First-principles data

Pb₂CdSSe₂ [I4mm], neutral V_S, 30-atom supercell, elemental reference states by r²SCAN => E_f 2.42 eV
FeCo2Pt3Ni2 [P4mm], (110) surface, 3.8 Å film by GGA-PBEsol => magnetic moment per atom 1.22 μB/atom
Fe₉Mo₃Co₂ [Amm2] by MACE-MPA-0 (machine-learned potential) => atomic volume 12.4 Å³ per atom
Li₂Mn₂TiSe₆ [P3̄1m] by r²SCAN => magnetic moment per atom 0.73 μB/atom